Cr4Se3S (P2) | r2SCAN meta-GGA | formation energy -0.72 eV per atom
RbK2AlF6 (Fm-3m) | HSE06 hybrid DFT | formation energy -3.23 eV per atom
LiTaIrIn (F-43m) | DFT (PBE) | formation energy -0.40 eV per atom
Hf2CCl2 (P-3m1) | r2SCAN+rVV10 | formation energy -1.73 eV per atom
tetragonal barium titanium oxide | DFT (PBE) | formation energy -3.10 eV per atom; vs measured: formation enthalpy = -1647 kJ/mol, or -3.414 eV/atom (298 K)
PrPt2Si2 (P4/nmm) | DFT (PBE) | formation energy -1.09 eV per atom
Ca2FeReO6 (P21/c) | r2SCAN meta-GGA | formation energy -2.38 eV per atom
KAs2F7 (Imm2) | r2SCAN+rVV10 | formation energy -2.48 eV per atom
LiCrSe2 (Fd-3m) | r2SCAN meta-GGA | formation energy -1.10 eV per atom
La2ThSnSe3 (Cc) | r2SCAN+rVV10 | formation energy -1.80 eV per atom
Cr(OH)2 (P1) | r2SCAN meta-GGA | formation energy -1.34 eV per atom
CrMnPt6 (Fm-3m) | DFT (PBE) | formation energy -0.30 eV per atom